DFT results

Crystal  Symmetry  System  Method  Remark  ¹⁷O A_iso [MHz]  ¹⁷O axial hyperfine parameter b with A∥ = a + 2b [MHz]  Nuclear quadrupole coupling constant of ¹⁷O [MHz]  Local spin population from Voronoi analysis [electrons]
m-HfO2  -  substitutional As on the Hf site, charge -2, spin 1/2, about C1 symmetry, nucleus: O with 1 As at 1.86 Å and 2 Hf at 2.02 to 2.16 Å, 1.86 Å from the atom with the most spin  PBEsol on HSE06 geometries  this charge is never the stable one  -4.88  -7.79  -3.51  0.062
α-quartz SiO2  P3221  Ir on Si's site, charge +2, spin 1/2, about C2 symmetry, nucleus: O with 2 Si at 1.59 to 1.64 Å, 3.47 Å from the atom with the most spin, mean of 2 alike  DD-PBE0 on HSE06 geometries  -  -0.55  -0.69  -5.35  0.002